Relaxed structures from a DFT study of these cases:
- a single Rh adatom on Si(111), with one H on each top Si atom
- a 2-atom Rh cluster on Si(111), with one H on each top Si atom
- a 3-atom Rh cluster on Si(111), with one H on each top Si atom

They can include metastable forms and reference structures, such as a clean host or a free molecule. Learned potentials proposed many of the starting structures, and made any amorphous part.

A slab (H18RhSi54, net moment 1 μB), relaxed in r2SCAN+rVV10 with the first 27 atoms held:
73
Lattice="11.531 0 0 -5.7655 9.9861 0 0 0 28.5" pbc="T T F"
H 1.922 1.11 2
H 5.766 1.11 2
H 9.609 1.11 2
H 0 4.438 2
H 3.844 4.438 2
H 7.687 4.438 2
H -1.922 7.767 2
H 1.922 7.767 2
H 5.766 7.767 2
Si 1.922 1.11 3.496
Si 5.766 1.11 3.496
Si 9.609 1.11 3.496
Si 0 4.438 3.496
Si 3.844 4.438 3.496
Si 7.687 4.438 3.496
Si -1.922 7.767 3.496
Si 1.922 7.767 3.496
Si 5.766 7.767 3.496
Si 0 0 4.28
Si 3.844 0 4.28
Si 7.687 0 4.28
Si -1.922 3.329 4.28
Si 1.922 3.329 4.28
Si 5.766 3.329 4.28
Si -3.844 6.657 4.28
Si 0 6.657 4.28
Si 3.844 6.657 4.28
Si 0.003 0.001 6.627
Si 3.843 0.001 6.626
Si 1.926 3.326 6.627
Si 5.805 3.351 6.621
Si 9.573 3.35 6.621
Si 7.687 6.615 6.621
Si 0.001 6.657 6.629
Si 3.842 6.658 6.629
Si 1.921 9.984 6.629
Si 7.688 2.21 7.429
Si -0.074 2.262 7.39
Si 3.919 2.261 7.386
Si 1.92 5.542 7.42
Si -1.915 5.552 7.429
Si 5.757 5.552 7.429
Si -3.842 8.792 7.389
Si -0.005 8.878 7.419
Si 3.847 8.879 7.421
Rh 1.918 1.111 8.143
Si 0 2.217 9.776
Si 3.837 2.216 9.769
Si 7.685 2.218 9.779
Si -1.924 5.548 9.779
Si 5.762 5.547 9.778
Si 1.919 5.552 9.765
Si -3.846 8.88 9.773
Si 0.002 8.873 9.764
Si 3.837 8.874 9.766
Si 5.757 1.101 10.526
Si 9.611 1.101 10.531
Si 0.006 4.437 10.53
Si 3.831 4.436 10.527
Si 7.685 4.438 10.536
Si -1.92 7.775 10.529
Si 1.919 7.766 10.532
Si 5.759 7.774 10.529
Si 1.918 1.109 10.628
H 5.75 1.093 12.022
H 9.615 1.091 12.027
H 0.018 4.439 12.026
H 3.821 4.434 12.023
H 7.685 4.438 12.032
H -1.914 7.785 12.025
H 1.919 7.765 12.027
H 5.754 7.783 12.025
H 1.923 1.11 12.122

A slab (H18RhSi54, net moment 0.5 μB), relaxed in PBEsol with the first 27 atoms held:
73
Lattice="11.531 0 0 -5.7655 9.9861 0 0 0 28.5" pbc="T T F"
H 1.922 1.11 2
H 5.766 1.11 2
H 9.609 1.11 2
H 0 4.438 2
H 3.844 4.438 2
H 7.687 4.438 2
H -1.922 7.767 2
H 1.922 7.767 2
H 5.766 7.767 2
Si 1.922 1.11 3.496
Si 5.766 1.11 3.496
Si 9.609 1.11 3.496
Si 0 4.438 3.496
Si 3.844 4.438 3.496
Si 7.687 4.438 3.496
Si -1.922 7.767 3.496
Si 1.922 7.767 3.496
Si 5.766 7.767 3.496
Si 0 0 4.28
Si 3.844 0 4.28
Si 7.687 0 4.28
Si -1.922 3.329 4.28
Si 1.922 3.329 4.28
Si 5.766 3.329 4.28
Si -3.844 6.657 4.28
Si 0 6.657 4.28
Si 3.844 6.657 4.28
Si 0.004 0.002 6.625
Si 3.841 0.002 6.624
Si 1.923 3.324 6.625
Si 5.806 3.352 6.617
Si 9.57 3.352 6.617
Si 7.687 6.612 6.617
Si 0.001 6.657 6.625
Si 3.842 6.658 6.625
Si 1.922 9.984 6.625
Si 7.688 2.209 7.424
Si -0.078 2.264 7.378
Si 3.921 2.263 7.374
Si 1.921 5.541 7.412
Si -1.914 5.553 7.424
Si 5.757 5.553 7.423
Si -3.843 8.788 7.377
Si -0.005 8.879 7.412
Si 3.849 8.88 7.413
Rh 1.918 1.111 8.139
Si 0.003 2.216 9.758
Si 3.835 2.215 9.753
Si 7.685 2.218 9.77
Si -1.923 5.548 9.77
Si 5.763 5.547 9.769
Si 1.92 5.554 9.754
Si -3.846 8.883 9.756
Si 0.004 8.873 9.753
Si 3.836 8.873 9.755
Si 5.755 1.101 10.511
Si 9.613 1.101 10.513
Si 0.008 4.436 10.513
Si 3.831 4.434 10.511
Si 7.685 4.438 10.524
Si -1.92 7.777 10.512
Si 1.92 7.766 10.521
Si 5.76 7.776 10.512
Si 1.919 1.109 10.617
H 5.743 1.09 12.018
H 9.623 1.089 12.021
H 0.024 4.434 12.021
H 3.816 4.429 12.018
H 7.686 4.438 12.032
H -1.914 7.792 12.02
H 1.919 7.766 12.027
H 5.756 7.791 12.02
H 1.925 1.11 12.121

A slab (H18RhSi54, net moment 0.9 μB), relaxed in rev-vdW-DF2 with the first 27 atoms held:
73
Lattice="11.531 0 0 -5.7655 9.9861 0 0 0 28.5" pbc="T T F"
H 1.922 1.11 2
H 5.766 1.11 2
H 9.609 1.11 2
H 0 4.438 2
H 3.844 4.438 2
H 7.687 4.438 2
H -1.922 7.767 2
H 1.922 7.767 2
H 5.766 7.767 2
Si 1.922 1.11 3.496
Si 5.766 1.11 3.496
Si 9.609 1.11 3.496
Si 0 4.438 3.496
Si 3.844 4.438 3.496
Si 7.687 4.438 3.496
Si -1.922 7.767 3.496
Si 1.922 7.767 3.496
Si 5.766 7.767 3.496
Si 0 0 4.28
Si 3.844 0 4.28
Si 7.687 0 4.28
Si -1.922 3.329 4.28
Si 1.922 3.329 4.28
Si 5.766 3.329 4.28
Si -3.844 6.657 4.28
Si 0 6.657 4.28
Si 3.844 6.657 4.28
Si 0.002 0.001 6.635
Si 3.843 0.001 6.634
Si 1.922 3.327 6.635
Si 5.807 3.353 6.629
Si 9.569 3.352 6.629
Si 7.687 6.611 6.63
Si 0.002 6.658 6.636
Si 3.842 6.658 6.637
Si 1.922 9.984 6.636
Si 7.688 2.209 7.448
Si -0.079 2.265 7.406
Si 3.922 2.264 7.403
Si 1.922 5.543 7.436
Si -1.913 5.553 7.448
Si 5.757 5.553 7.448
Si -3.843 8.787 7.405
Si -0.004 8.879 7.436
Si 3.848 8.879 7.437
Rh 1.919 1.111 8.184
Si 0.003 2.217 9.802
Si 3.838 2.216 9.798
Si 7.686 2.218 9.805
Si -1.921 5.549 9.805
Si 5.763 5.548 9.805
Si 1.921 5.553 9.788
Si -3.845 8.882 9.801
Si 0.004 8.874 9.788
Si 3.839 8.874 9.789
Si 5.758 1.101 10.56
Si 9.613 1.101 10.562
Si 0.009 4.438 10.561
Si 3.832 4.436 10.56
Si 7.686 4.438 10.568
Si -1.918 7.777 10.561
Si 1.921 7.767 10.563
Si 5.76 7.776 10.561
Si 1.921 1.109 10.678
H 5.752 1.089 12.067
H 9.617 1.087 12.069
H 0.024 4.442 12.068
H 3.819 4.438 12.067
H 7.687 4.438 12.074
H -1.908 7.787 12.068
H 1.921 7.767 12.068
H 5.751 7.787 12.068
H 1.925 1.11 12.182

A slab (H18Rh2Si54), relaxed in r2SCAN+rVV10 with the first 27 atoms held:
74
Lattice="11.531 0 0 -5.7655 9.9861 0 0 0 28.5" pbc="T T F"
H 1.922 1.11 2
H 5.766 1.11 2
H 9.609 1.11 2
H 0 4.438 2
H 3.844 4.438 2
H 7.687 4.438 2
H -1.922 7.767 2
H 1.922 7.767 2
H 5.766 7.767 2
Si 1.922 1.11 3.496
Si 5.766 1.11 3.496
Si 9.609 1.11 3.496
Si 0 4.438 3.496
Si 3.844 4.438 3.496
Si 7.687 4.438 3.496
Si -1.922 7.767 3.496
Si 1.922 7.767 3.496
Si 5.766 7.767 3.496
Si 0 0 4.28
Si 3.844 0 4.28
Si 7.687 0 4.28
Si -1.922 3.329 4.28
Si 1.922 3.329 4.28
Si 5.766 3.329 4.28
Si -3.844 6.657 4.28
Si 0 6.657 4.28
Si 3.844 6.657 4.28
Si 3.844 0.033 6.634
Si -0.004 0.082 6.639
Si 1.953 3.372 6.594
Si 5.852 3.385 6.609
Si 9.524 3.405 6.596
Si -0.012 6.662 6.629
Si 3.852 6.658 6.636
Si 7.66 6.69 6.639
Si 1.929 9.977 6.641
Si 3.983 2.299 7.345
Si -0.09 2.356 7.271
Si 7.696 2.199 7.429
Si -1.947 5.588 7.431
Si 1.918 5.559 7.411
Si -0.018 8.87 7.433
Si 5.766 5.566 7.45
Si 3.823 8.842 7.493
Si -3.83 8.814 7.58
Rh 1.986 1.225 7.968
Rh 5.679 9.7 9.135
Si -0.044 2.139 9.593
Si 3.817 2.115 9.7
Si 7.681 2.115 9.776
Si -1.909 5.404 9.78
Si 1.897 5.43 9.751
Si 5.743 5.434 9.8
Si 3.669 8.668 9.85
Si -0.034 8.777 9.78
Si -3.783 8.61 9.951
Si 1.886 0.908 10.485
Si 5.728 1.01 10.513
Si 9.603 0.955 10.493
Si 0.016 4.267 10.504
Si 3.805 4.311 10.511
Si 7.681 4.328 10.545
Si -1.845 7.573 10.641
Si 1.797 7.594 10.614
Si 5.693 7.617 10.622
H 1.652 1.161 11.94
H 9.776 1.005 11.975
H 5.697 1.055 12.008
H 0.037 4.239 11.999
H 3.784 4.302 12.006
H 7.687 4.345 12.04
H -1.741 7.563 12.133
H 1.774 7.587 12.108
H 5.642 7.698 12.112

A slab (H18Rh2Si54), relaxed in PBEsol with the first 27 atoms held:
74
Lattice="11.531 0 0 -5.7655 9.9861 0 0 0 28.5" pbc="T T F"
H 1.922 1.11 2
H 5.766 1.11 2
H 9.609 1.11 2
H 0 4.438 2
H 3.844 4.438 2
H 7.687 4.438 2
H -1.922 7.767 2
H 1.922 7.767 2
H 5.766 7.767 2
Si 1.922 1.11 3.496
Si 5.766 1.11 3.496
Si 9.609 1.11 3.496
Si 0 4.438 3.496
Si 3.844 4.438 3.496
Si 7.687 4.438 3.496
Si -1.922 7.767 3.496
Si 1.922 7.767 3.496
Si 5.766 7.767 3.496
Si 0 0 4.28
Si 3.844 0 4.28
Si 7.687 0 4.28
Si -1.922 3.329 4.28
Si 1.922 3.329 4.28
Si 5.766 3.329 4.28
Si -3.844 6.657 4.28
Si 0 6.657 4.28
Si 3.844 6.657 4.28
Si 3.837 0.041 6.635
Si -0.007 0.098 6.639
Si 1.958 3.375 6.592
Si 5.861 3.398 6.605
Si 9.505 3.425 6.588
Si -3.873 6.707 6.635
Si -0.012 6.665 6.625
Si 3.853 6.663 6.632
Si 1.929 9.977 6.637
Si -0.101 2.379 7.237
Si 3.993 2.305 7.334
Si 7.693 2.198 7.426
Si -1.951 5.603 7.427
Si 1.92 5.563 7.405
Si 5.768 5.578 7.449
Si -0.021 8.874 7.426
Si 3.826 8.846 7.487
Si -3.828 8.821 7.599
Rh 1.981 1.241 7.976
Rh 5.689 9.685 9.118
Si -0.039 2.128 9.55
Si 3.819 2.105 9.684
Si 1.901 5.418 9.741
Si 7.689 2.106 9.769
Si -1.897 5.383 9.77
Si 5.746 5.428 9.794
Si 3.668 8.655 9.839
Si -0.027 8.771 9.77
Si -3.764 8.577 9.964
Si 1.895 0.879 10.459
Si 9.617 0.941 10.468
Si 5.731 1.004 10.499
Si 0.025 4.242 10.488
Si 3.808 4.298 10.494
Si 7.687 4.321 10.533
Si -1.817 7.545 10.642
Si 1.798 7.58 10.607
Si 5.698 7.613 10.613
H 1.612 1.195 11.904
H 5.694 1.048 12.006
H 9.807 1.004 11.959
H 0.044 4.211 11.995
H 3.784 4.293 12.002
H 7.694 4.34 12.04
H -1.701 7.53 12.145
H 1.775 7.581 12.112
H 5.637 7.707 12.113

A slab (H18Rh2Si54), relaxed in rev-vdW-DF2 with the first 27 atoms held:
74
Lattice="11.531 0 0 -5.7655 9.9861 0 0 0 28.5" pbc="T T F"
H 1.922 1.11 2
H 5.766 1.11 2
H 9.609 1.11 2
H 0 4.438 2
H 3.844 4.438 2
H 7.687 4.438 2
H -1.922 7.767 2
H 1.922 7.767 2
H 5.766 7.767 2
Si 1.922 1.11 3.496
Si 5.766 1.11 3.496
Si 9.609 1.11 3.496
Si 0 4.438 3.496
Si 3.844 4.438 3.496
Si 7.687 4.438 3.496
Si -1.922 7.767 3.496
Si 1.922 7.767 3.496
Si 5.766 7.767 3.496
Si 0 0 4.28
Si 3.844 0 4.28
Si 7.687 0 4.28
Si -1.922 3.329 4.28
Si 1.922 3.329 4.28
Si 5.766 3.329 4.28
Si -3.844 6.657 4.28
Si 0 6.657 4.28
Si 3.844 6.657 4.28
Si 3.848 0.03 6.639
Si -0.01 0.109 6.646
Si 1.952 3.374 6.599
Si 5.854 3.393 6.617
Si 9.505 3.424 6.603
Si -0.013 6.662 6.638
Si 3.851 6.662 6.644
Si 7.651 6.7 6.646
Si 1.932 9.977 6.65
Si -0.106 2.382 7.289
Si 3.992 2.297 7.37
Si 1.919 5.56 7.429
Si 7.691 2.197 7.451
Si -1.955 5.603 7.452
Si 5.763 5.572 7.472
Si 3.826 8.841 7.513
Si -0.016 8.868 7.454
Si -3.806 8.786 7.658
Rh 1.974 1.191 7.926
Rh 5.685 9.69 9.145
Si -0.056 2.135 9.62
Si 3.82 2.11 9.73
Si 7.678 2.115 9.806
Si -1.909 5.403 9.809
Si 1.896 5.422 9.776
Si 5.741 5.434 9.83
Si -0.03 8.774 9.81
Si 3.664 8.663 9.88
Si -3.764 8.594 10.025
Si 1.887 0.914 10.511
Si 9.596 0.952 10.532
Si 0.013 4.262 10.54
Si 3.805 4.307 10.546
Si 5.73 1.008 10.554
Si 7.68 4.329 10.581
Si -1.82 7.558 10.711
Si 1.796 7.584 10.654
Si 5.695 7.614 10.671
H 9.772 1.001 12.024
H 1.659 1.169 11.979
H 0.034 4.238 12.046
H 5.698 1.048 12.06
H 3.781 4.301 12.053
H 7.686 4.346 12.086
H -1.678 7.526 12.21
H 1.773 7.577 12.158
H 5.621 7.692 12.171

A slab (H18Rh3Si54), relaxed in r2SCAN+rVV10 with the first 27 atoms held:
75
Lattice="11.531 0 0 -5.7655 9.9861 0 0 0 28.5" pbc="T T F"
H 1.922 1.11 2
H 5.766 1.11 2
H 9.609 1.11 2
H 0 4.438 2
H 3.844 4.438 2
H 7.687 4.438 2
H -1.922 7.767 2
H 1.922 7.767 2
H 5.766 7.767 2
Si 1.922 1.11 3.496
Si 5.766 1.11 3.496
Si 9.609 1.11 3.496
Si 0 4.438 3.496
Si 3.844 4.438 3.496
Si 7.687 4.438 3.496
Si -1.922 7.767 3.496
Si 1.922 7.767 3.496
Si 5.766 7.767 3.496
Si 0 0 4.28
Si 3.844 0 4.28
Si 7.687 0 4.28
Si -1.922 3.329 4.28
Si 1.922 3.329 4.28
Si 5.766 3.329 4.28
Si -3.844 6.657 4.28
Si 0 6.657 4.28
Si 3.844 6.657 4.28
Si 3.877 0.024 6.615
Si -1.916 3.331 6.637
Si 5.852 3.277 6.609
Si 1.931 3.37 6.622
Si 3.811 6.629 6.622
Si 7.685 6.619 6.616
Si -0.021 6.668 6.641
Si -5.598 9.881 6.567
Si 1.921 9.98 6.636
Si 7.741 2.188 7.465
Si 3.921 2.337 7.456
Si 5.701 5.42 7.45
Si -1.934 5.557 7.453
Si 1.886 5.568 7.47
Si -0.015 8.881 7.453
Rh 1.938 1.06 7.594
Si -0.042 2.41 7.642
Rh 5.819 7.77 7.607
Si 3.66 8.82 7.637
Si -3.568 8.719 7.816
Rh 11.088 0.255 8.775
Si 7.68 2.227 9.82
Si 3.852 2.257 9.812
Si 5.74 5.532 9.806
Si -1.961 5.589 9.807
Si 1.883 5.571 9.824
Si -0.053 8.894 9.808
Si 0.005 2.334 10.01
Si 3.744 8.819 10.006
Si -3.846 8.885 10.159
Si 5.754 1.126 10.568
Si 7.668 4.447 10.565
Si 3.805 4.468 10.596
Si 9.561 1.139 10.653
Si 1.958 1.203 10.723
Si -0.053 4.557 10.679
Si -1.884 7.748 10.736
Si 5.706 7.701 10.717
Si 1.793 7.755 10.678
H 5.752 1.121 12.064
H 9.617 1.108 12.148
H 3.801 4.472 12.092
H 7.667 4.451 12.061
H 2.069 1.35 12.215
H -0.064 4.697 12.17
H 5.633 7.529 12.208
H -1.616 7.591 12.201
H 1.669 7.695 12.168

A slab (H18Rh3Si54), relaxed in PBEsol with the first 27 atoms held:
75
Lattice="11.531 0 0 -5.7655 9.9861 0 0 0 28.5" pbc="T T F"
H 1.922 1.11 2
H 5.766 1.11 2
H 9.609 1.11 2
H 0 4.438 2
H 3.844 4.438 2
H 7.687 4.438 2
H -1.922 7.767 2
H 1.922 7.767 2
H 5.766 7.767 2
Si 1.922 1.11 3.496
Si 5.766 1.11 3.496
Si 9.609 1.11 3.496
Si 0 4.438 3.496
Si 3.844 4.438 3.496
Si 7.687 4.438 3.496
Si -1.922 7.767 3.496
Si 1.922 7.767 3.496
Si 5.766 7.767 3.496
Si 0 0 4.28
Si 3.844 0 4.28
Si 7.687 0 4.28
Si -1.922 3.329 4.28
Si 1.922 3.329 4.28
Si 5.766 3.329 4.28
Si -3.844 6.657 4.28
Si 0 6.657 4.28
Si 3.844 6.657 4.28
Si 3.888 0.046 6.605
Si -1.907 3.323 6.633
Si 5.875 3.265 6.596
Si 1.923 3.362 6.621
Si 3.815 6.639 6.621
Si 7.671 6.597 6.606
Si -0.026 6.672 6.635
Si -5.59 9.883 6.588
Si 1.933 9.976 6.633
Si 3.926 2.366 7.433
Si 5.68 5.403 7.432
Si -1.936 5.555 7.443
Si -0.014 8.885 7.443
Si 7.755 2.18 7.463
Si 1.881 5.571 7.456
Rh 1.963 1.061 7.635
Si -0.045 2.382 7.647
Rh 5.829 7.754 7.638
Si 3.681 8.835 7.644
Si -3.529 8.696 7.778
Rh 11.145 0.223 8.846
Si 7.665 2.233 9.812
Si 3.829 2.272 9.778
Si 5.713 5.537 9.777
Si -1.998 5.619 9.792
Si 1.856 5.585 9.807
Si -0.1 8.908 9.792
Si -0.034 2.38 10.002
Si 3.685 8.827 10
Si -3.917 8.921 10.088
Si 5.727 1.139 10.544
Si 7.643 4.459 10.544
Si 9.548 1.145 10.64
Si 3.776 4.479 10.571
Si 1.917 1.232 10.662
Si -0.088 4.602 10.672
Si 5.657 7.715 10.659
Si -1.953 7.785 10.702
Si 1.735 7.761 10.672
H 5.721 1.136 12.052
H 9.605 1.112 12.147
H 3.779 4.478 12.079
H 7.641 4.466 12.051
H 2.031 1.346 12.169
H -0.089 4.744 12.174
H -1.69 7.633 12.183
H 5.615 7.56 12.167
H 1.614 7.691 12.173

A slab (H18Rh3Si54), relaxed in rev-vdW-DF2 with the first 27 atoms held:
75
Lattice="11.531 0 0 -5.7655 9.9861 0 0 0 28.5" pbc="T T F"
H 1.922 1.11 2
H 5.766 1.11 2
H 9.609 1.11 2
H 0 4.438 2
H 3.844 4.438 2
H 7.687 4.438 2
H -1.922 7.767 2
H 1.922 7.767 2
H 5.766 7.767 2
Si 1.922 1.11 3.496
Si 5.766 1.11 3.496
Si 9.609 1.11 3.496
Si 0 4.438 3.496
Si 3.844 4.438 3.496
Si 7.687 4.438 3.496
Si -1.922 7.767 3.496
Si 1.922 7.767 3.496
Si 5.766 7.767 3.496
Si 0 0 4.28
Si 3.844 0 4.28
Si 7.687 0 4.28
Si -1.922 3.329 4.28
Si 1.922 3.329 4.28
Si 5.766 3.329 4.28
Si -3.844 6.657 4.28
Si 0 6.657 4.28
Si 3.844 6.657 4.28
Si 3.879 0.03 6.622
Si -1.913 3.333 6.646
Si 5.867 3.271 6.617
Si 1.936 3.373 6.63
Si 3.812 6.623 6.63
Si 7.68 6.614 6.622
Si -0.023 6.67 6.65
Si -5.583 9.88 6.571
Si 1.922 9.977 6.646
Si 7.753 2.181 7.489
Si 3.929 2.347 7.473
Si 5.697 5.411 7.473
Si -1.937 5.56 7.471
Si 1.882 5.57 7.49
Si -0.019 8.883 7.471
Rh 1.941 1.056 7.629
Rh 5.823 7.777 7.631
Si -0.036 2.441 7.677
Si 3.634 8.798 7.676
Si -3.539 8.701 7.863
Rh 11.058 0.273 8.772
Si 3.843 2.258 9.834
Si 5.731 5.53 9.834
Si -1.972 5.597 9.833
Si -0.068 8.895 9.834
Si 7.675 2.226 9.852
Si 1.875 5.574 9.853
Si -0.004 2.339 10.057
Si 3.736 8.819 10.056
Si -3.868 8.891 10.205
Si 5.744 1.127 10.599
Si 7.661 4.448 10.599
Si 3.795 4.467 10.631
Si 9.553 1.141 10.708
Si -0.065 4.568 10.719
Si 1.776 7.757 10.719
Si 1.951 1.21 10.765
Si 5.693 7.693 10.764
Si -1.898 7.753 10.781
H 5.741 1.123 12.106
H 3.789 4.47 12.138
H 7.663 4.453 12.106
H 9.606 1.111 12.214
H -0.076 4.716 12.219
H 1.643 7.693 12.219
H 2.085 1.368 12.265
H 5.622 7.499 12.264
H -1.609 7.586 12.253
